Calculated properties

When an ultrathin sheet of SnGeSe$_4$ in P2/m (2 layers) is calculated with r²SCAN+D3(BJ), the cleaving energy is 0.32 J m⁻².

We ran SevenNet-0+D3(BJ) (machine-learned potential) on a $\mathrm{Cd_{Zn}}$ center (site 1 of 2) in monoclinic ZnAs$_2$ (1 in 16) (remark: doubtful: it relaxed to a cell whose proportions differ from the given one's by over 8%) and found that its substitution energy E$_{sub}$ is 0.29 eV.